Computed values

In4Ga3P5Sb2 (R3m) by r²SCAN → cell volume per atom 21.1 A^3/atom
Ho2CN2O2 (P-3m1) by MACE-MPA-0 (machine-learned potential) → E_form -2.34 eV/atom
W2VSnS8 (Imm2), (010) in-plane biaxial strain of -1.5% by BEEF-vdW → D(E) averaged from about 0.4 eV below to about 0.4 eV above EF 0.243 states/eV per atom, spin polarization P close to the Fermi level 31.86 %, maximum spin magnetic moment on a single atom 1.157 Bohr magnetons
zirconium germanate (Pmmm) by PBEsol → calculated lowest direct bandgap 1.022 eV
ordered Sn0.8Ge0.2Te (R-3m) by PBEsol → cell volume per atom 30.0 A^3/atom
AgCuIn2S4 (P1) by PBEsol → cell volume per atom 22.2 A^3/atom
tin(IV) fluoride (C2/c) by LDA → me* 0.40 m0
SrPdCuAsSb (P4/nmm) by LDA (remark: doubtful) → D(E) averaged from about 0.2 eV below to about 0.2 eV above EF 0.396 states/eV per atom